DFT results

Ti$_4$Rh$_8$Ni$_3$Pd (I4/mmm) was studied in PET-OMat-S (machine-learned potential), where its compression modulus equals 210 GPa.
Pd$_4$Au$_3$Sn (I4/mmm) was studied in PET-OMAD-S (machine-learned potential), where its compression modulus equals 167 GPa.
Mg$_2$Cd$_4$Y$_3$Ag$_3$ (Imm2) was studied in DFT-PBEsol, where its compression modulus equals 70 GPa.
SnGe$_2$Si$_2$ (C2/m) was studied in MACE-MPA-0 (machine-learned potential), where its compression modulus equals 67 GPa.
MoAlSb (I4mm) was studied in SevenNet-0 (machine-learned potential), where its compression modulus equals 121 GPa.
Ta$_2$CrMo$_2$Fe (C2/m) was studied in SevenNet-0 (machine-learned potential), where its compression modulus equals 206 GPa.
Within PET-OMat-S (machine-learned potential), Sc2Mn3Al (R-3m) is found to have a compression modulus of 113 GPa.
Within DFT-PBEsol, Mg$_3$SSe$_2$ (Cc) is found to have a compression modulus of 51 GPa.